Simulation summary

* Ba2BiPbS6 in C2/m: GGA-PBE volumetric mass density 5.121 g/cm^3, nearest-neighbor distance averaged over all atoms 2.786 Å, unit-cell edge length a 12.82 Å, cell parameter along the b axis 7.282 Å, unit cell dimension c 7.488 Å, lattice parameter β (conventional cell) 125.0 degrees
* AgCl2Na in R-3m, rhombohedral: GGA-PBEsol cell volume per atom 21.1 Å³/atom
* β-tin(IV) nitride: PBE+D3(BJ) (remark: doubtful: the gap is so narrow that the bands may be crossed or inverted) theoretical smallest valence-to-conduction band gap at the same k-point 0.144 eV [expt.: Sn3N4 (γ, spinel, Fd-3m): band gap = 1.55 eV]
* B4Co3LaO12 in R32, rhombohedral, ε_biax = +1% in the (0001) plane: SevenNet-l3i5 (machine-learned potential) strain energy Es 1.575 meV atom⁻¹, average of the two in-plane principal stresses (tension taken as positive) 2.429 GPa
* HfMoSi in Pnma, orthorhombic, ε_biax = +4.5% in the (001) plane: GGA-PBEsol unit-cell edge length a 7.212 Å, cell parameter along the b axis 3.610 Å, unit cell dimension c 7.913 Å, volumetric mass density 9.752 g/cm^3, nearest-neighbor distance averaged over all atoms 2.613 Å, minimum distance from Si to its nearest neighbors 2.531 Å
* CdCe2PbPt2 in Cm, monoclinic: MACE-MPA-0 (machine-learned potential) bulk modulus 64 GPa
* ScAl3C3 in P63/mmc, +2.25% biaxial strain in the (0001) plane: r²SCAN lowest optical phonon frequency at Γ (imaginary shown as negative) -60.91 cm⁻¹
* PbSe2Zn in P4mm, tetragonal: MACE-MPA-0 (machine-learned potential) lowest optical phonon frequency at Γ (imaginary shown as negative) 41.45 cm⁻¹